We ran r2SCAN+SOC on Hf$_{6}$InGaN in P3m1 and found that its average DOS within approximately ±0.2 eV of the Fermi level is 0.829 states/eV per atom.
When Re$_{6}$IrCo in P4/mmm is calculated with GGA-PBEsol, the average DOS within approximately ±0.2 eV of the Fermi level is 0.789 states/eV per atom.